First-principles data

According to HSE06+SOC, holes in AlGeS (space group R3̄m, No. 166) has a max. power factor/τ (T = 300 K) of 4.4 ×10¹⁰ W/(m K² s), a max. power factor/τ (T = 600 K) of 13 ×10¹⁰ W/(m K² s) and a max. power factor/τ (T = 900 K) of 24 ×10¹⁰ W/(m K² s).
According to HSE06+SOC, electrons as charge carriers in PdCaTe (space group P6₃/mmc, No. 194) has a maximum power factor per unit relaxation time (PF/τ) for Seebeck magnitudes ≥ 100 μV/K at 300 K of 1.4 ×10¹⁰ W/(m K² s).
According to r2SCAN+SOC, electrons in Ag2HgSiSe3S (space group Cm) (remark: The undoped crystal's own electrons and holes change the coefficient by 10 μV/K or more up to 10¹⁸ per cm³ at 900 K, and the second set's often at heavier doping and lower temperature too. Those values hang on the gap, and on giving electrons and holes the same relaxation time. r2SCAN usually makes a gap too narrow. HSE06 gives these bands a gap of 1.21 eV) has a maximum power factor per unit relaxation time (PF/τ) for Seebeck magnitudes ≥ 100 μV/K at 300 K of 1.8 ×10¹⁰ W/(m K² s), a maximum power factor per unit relaxation time (PF/τ) for Seebeck magnitudes ≥ 100 μV/K at 600 K of 5.6 ×10¹⁰ W/(m K² s) and a maximum power factor per unit relaxation time (PF/τ) for Seebeck magnitudes ≥ 100 μV/K at 900 K of 30 ×10¹⁰ W/(m K² s).
At the HSE06+SOC level, electrons as charge carriers in SnTiO₄ (space group I4₁md, No. 109) shows a max. power factor/τ (T = 300 K) of 4.6 ×10¹⁰ W/(m K² s), a max. power factor/τ (T = 600 K) of 13 ×10¹⁰ W/(m K² s) and a max. power factor/τ (T = 900 K) of 22 ×10¹⁰ W/(m K² s).
According to HSE06+SOC, electrons as charge carriers in PdCs₂I₂Br₄ (space group I4/mmm, No. 139) has a max. power factor/τ (T = 300 K) of 16 ×10¹⁰ W/(m K² s), a max. power factor/τ (T = 600 K) of 45 ×10¹⁰ W/(m K² s) and a max. power factor/τ (T = 900 K) of 71 ×10¹⁰ W/(m K² s).
According to HSE06+SOC, holes in orthorhombic TaAgO₃ has a max. power factor/τ (T = 300 K) of 26 ×10¹⁰ W/(m K² s), a max. power factor/τ (T = 600 K) of 35 ×10¹⁰ W/(m K² s) and a max. power factor/τ (T = 900 K) of 34 ×10¹⁰ W/(m K² s).
At the HSE06+SOC level, holes in AgCaP₃O₉ (space group P1̄, No. 2) (remark: The holes are so heavy that they may hop rather than move in bands, which the calculation assumes) shows a max. power factor/τ (T = 300 K) of 5.1 ×10¹⁰ W/(m K² s), a max. power factor/τ (T = 600 K) of 4.8 ×10¹⁰ W/(m K² s) and a max. power factor/τ (T = 900 K) of 4.1 ×10¹⁰ W/(m K² s).
According to r2SCAN+SOC, holes in PdNa₂Se₂ (space group Cmc2₁, No. 36) (remark: The undoped crystal's own electrons and holes change the coefficient by 10 μV/K or more up to 10¹⁹ per cm³ at 900 K, and the second set's often at heavier doping and lower temperature too. Those values, of which some even have their sign reversed, hang on the gap, and on giving electrons and holes the same relaxation time. r2SCAN usually makes a gap too narrow. HSE06 gives these bands a gap of 1.54 eV) has a maximum power factor per unit relaxation time (PF/τ) for Seebeck magnitudes ≥ 100 μV/K at 300 K of 10 ×10¹⁰ W/(m K² s).